Simulation summary

[r2SCAN on r2SCAN+rVV10 geometries] freestanding (111)-oriented monoclinic ZrO₂ (P21/c) thin film with a thickness of 6 cation layers, bare slab, 1 Sr_Zr + 1 V_O per 49 Å² cell, Sr in the topmost cation layer (remark: not checked against measurements): E_sol vs. SrO (rock salt, consumed) and ZrO₂ (monoclinic, released) = -0.649 eV per Sr, doping-induced change in the vacuum level difference (dopant-side surface minus opposite surface) = -0.35 eV